We ran DFT (PBEsol) on ZrTiNb4Mo6 (space group C2/m) (remark: without LO-TO splitting) and found that its top optical phonon is 257 cm⁻¹.

When InPO4 (space group Cmmm) (+1.8% shear strain between [010] and [100]) is calculated with r2SCAN meta-GGA (remark: without LO-TO splitting), the top optical phonon is 876 cm⁻¹.

We ran DFT-LDA on Cu₂Ga₂Se₃Te (space group #5) (remark: without LO-TO splitting) and found that its top optical phonon is 247 cm⁻¹.

When HfZrMoN₃ (space group #186) is calculated with DFT (PBEsol) (remark: without LO-TO splitting), the top optical phonon is 628 cm⁻¹.

We ran HSE06 hybrid DFT on Ta₂MoN₃ (space group #155) (uniaxial [0001] strain of -1%) (remark: without LO-TO splitting) and found that its top optical phonon is 603 cm⁻¹.

When Nb₃WMo₄ (space group #123) is calculated with HISS (remark: without LO-TO splitting), the top optical phonon is 282 cm⁻¹.

We ran DFT (PBEsol) on Ti₂NbAl₅ (space group #139) (remark: without LO-TO splitting) and found that its top optical phonon is 340 cm⁻¹.

When SrCu (space group #166) (uniaxial [0001] strain of -2%) is calculated with DFT (PBEsol) (remark: without LO-TO splitting), the top optical phonon is 185 cm⁻¹.

We ran HSE12s on SrTiPt (space group #129) (remark: without LO-TO splitting) and found that its top optical phonon is 277 cm⁻¹.

When Mg₇Se₆Te (space group #160) is calculated with DFT (PBEsol) (remark: without LO-TO splitting), the top optical phonon is 329 cm⁻¹.

When Ag₄Cl₃Br (space group #121) (uniaxial [001] strain of -1.5%) is calculated with DFT (PBEsol) (remark: without LO-TO splitting), the top optical phonon is 201 cm⁻¹.

When B2 RuAl (space group #221) (+4.5% shear, axes [001] and [110]) is calculated with HSEsol (remark: without LO-TO splitting), the top optical phonon is 359 cm⁻¹.

When CsTlIn₂Cl₄ (space group #10) is calculated with SevenNet-0 (machine-learned potential) (remark: without LO-TO splitting), the top optical phonon is 152 cm⁻¹.

We ran DFT (PBEsol) on GaAl₃PAs₃ (space group #38) (remark: without LO-TO splitting) and found that its top optical phonon is 405 cm⁻¹.

When hexagonal BaBr₂ (uniaxial [1-100] strain of +3%) is calculated with DFT (PBEsol) (remark: without LO-TO splitting), the top optical phonon is 137 cm⁻¹.

When RbTlPdF₃Br (space group #6) (ε_biax = -2% in the (001) plane) is calculated with DFT (PBEsol) (remark: without LO-TO splitting), the top optical phonon is 505 cm⁻¹.

When Nb₄CN (space group #65) is calculated with r2SCAN meta-GGA (remark: without LO-TO splitting), the top optical phonon is 677 cm⁻¹.

We ran PET-OMat-S (machine-learned potential) on Rh₂Cu₃ (space group #139) (remark: without LO-TO splitting) and found that its top optical phonon is 242 cm⁻¹.

When RuCo₂Ni₂ (space group #166) is calculated with r2SCAN meta-GGA (remark: without LO-TO splitting), the top optical phonon is 286 cm⁻¹.

When TaNi₆Sn (space group #123) (ε_biax = +2% in the (110) plane) is calculated with DFT (PBEsol) (remark: without LO-TO splitting), the top optical phonon is 254 cm⁻¹.

We ran r2SCAN meta-GGA on chalcopyrite AgAlS2 (space group I-42d) (at 0.5 GPa) (remark: without LO-TO splitting) and found that its top optical phonon is 445 cm⁻¹.

When MoSi2-type AlAu₂ is calculated with r2SCAN meta-GGA (remark: without LO-TO splitting), the top optical phonon is 191 cm⁻¹.

When In₅N₂P₂Sb (space group #160) is calculated with r2SCAN meta-GGA (remark: without LO-TO splitting), the top optical phonon is 536 cm⁻¹.

We ran r2SCAN meta-GGA on Sr₂ZnO₂Br₂ (space group #12) (ε_biax = -1% in the (100) plane) (remark: without LO-TO splitting) and found that its top optical phonon is 692 cm⁻¹.